DFT results

amorphous InGaZnO4 of low density (4.75 g/cm³), mean spectrum of 8 random O atoms, defect-free, quenched sample 7, 1 eV broadening, energy scale calibrated to ZnO's measured peak; LAK with a full core hole on r2SCAN geometries (remark: such values missed their lab check; a learned potential made the glass); O K-edge absorption onset at a cross section of 0.25 Mb 531.70 eV; centroid energy of the O K-edge absorption spectrum between 528 and 548 eV 538.61 eV; position of the only O K-edge absorption peak 534.8 eV
amorphous oxide of In and Zn in the atomic ratio 5:1, O atom (neighbours In at 2.10 Å (which has 5 O), In at 2.11 Å (6 O), In at 2.15 Å (5 O)), defect-free, quenched sample 7, 1 eV broadening, energy scale calibrated to ZnO's measured peak; r2SCAN with half a core hole (remark: such values missed their lab check; a learned potential made the glass); O K-edge absorption onset at a cross section of 0.25 Mb 530.85 eV; centroid energy of the O K-edge absorption spectrum between 528 and 548 eV 538.36 eV; X-ray absorption peak energy E_p (O K edge, 1st of 4 peaks) 533.0 eV; hν at the 2nd of 4 O K-edge absorption maxima 537.8 eV; oxygen K-edge NEXAFS peak position (3rd peak out of 4) 543.8 eV; O K-edge XAS peak position (4th of 4 peaks) 546.8 eV
amorphous oxide of Ga and Zn in the atomic ratio 5:1, hydroxyl's O at interstitial H (charge +1); LAK with a full core hole on r2SCAN geometries (remark: such values missed their lab check; a learned potential made the glass; some sites include a lasting rearrangement of the glass); O K-edge XAS onset energy averaged over 33 sites (at a cross section of 0.25 Mb, broadened by 1 eV, aligned to the experimental ZnO peak) 534.11 eV; O K-edge onset (σ = 0.25 Mb, 1 eV broadening, calibrated to expt. ZnO peak, min. of 33 sites) 533.25 eV; highest O K-edge XAS onset energy among 33 sites (at a cross section of 0.25 Mb, broadened by 1 eV, aligned to the experimental ZnO peak) 534.89 eV; variability (1 SD) of the O K-edge absorption threshold across 33 sites 0.42 eV; O K-edge onset for O bonded to 2 Ga (σ = 0.25 Mb, 1 eV broadening, calibrated to expt. ZnO peak, avg. of 24 sites) 534.23 eV; site-averaged oxygen K-edge X-ray absorption onset for the 3 atoms bound to 2 gallium and 1 zinc (taken at 0.25 Mb after 1 eV broadening and calibration to the experimental peak of ZnO) 533.55 eV